{"formula": "ordered Ga0.75Al0.25P", "sg": "#215", "case": "Li_Al, an ordered alloy", "xc": "r²SCAN", "remark": "the spin is unsure; this charge state isn't settled", "local moment on the Li atom (charge 0, in its PAW sphere) [μB]": 0.04}